Crystal	System	Method	Isotropic ¹⁷O hyperfine constant A_iso [MHz]	A_dip(¹⁷O) (A∥ = A_iso + 2A_dip) [MHz]	Atomic spin population (Voronoi partitioning) [electrons]
sapphire (aluminum oxide)	(C(O) + Y(Al)) complex, charge +3, spin 1/2, about C1 symmetry, nucleus: O with 4 Al at 1.84 to 1.96 Å, 2.52 Å from the atom with the most spin	DD-PBE0 on HSE06 geometries	-15.7	-5.98	0.033